Simulation summary

## CoFeF4 in Cmmm
vdW-DF-C09 results
wavenumber of the lowest-lying optical phonon at the Brillouin zone centre (negative if imaginary): -68.98 1/cm

## ordered Si0.25Ge0.75C in P-43m, (111)-plane biaxial strain: -1.5%
GGA-PBEsol results
wavenumber of the lowest-lying optical phonon at the Brillouin zone centre (negative if imaginary): 211.1 1/cm
mean high-frequency relative permittivity: 7.666
directionally averaged long-wavelength refractive index: 2.769

## AlAgSSe in R3m, (0001)-plane biaxial strain: -3%
GGA-PBE results
wavenumber of the lowest-lying optical phonon at the Brillouin zone centre (negative if imaginary): 39.53 1/cm

## orthorhombic tridymite (SiO2) in C2221, +1.6% [100] uniaxial strain, lateral dimensions fixed
non-SCC DFTB (tight binding) results
wavenumber of the lowest-lying optical phonon at the Brillouin zone centre (negative if imaginary): 52.39 1/cm